Calculated properties

* amorphous InGaZnO4 (cooled at 270 K/ps), O atom (bonded to 1 Ga and 3 Zn; 3.25 Å from the defect) at an O vacancy (charge 0; the missing O was bonded to 1 In, 1 Ga and 2 Zn; nearest metals In at 1.6 Å, Zn at 1.8 Å, Ga at 2.3 Å, Zn at 2.8 Å and Ga at 3.4 Å): LAK on r2SCAN geometries (remark: such values missed their lab check; a learned potential made the glass) quadrupole coupling C_Q of ¹⁷O -3.28 MHz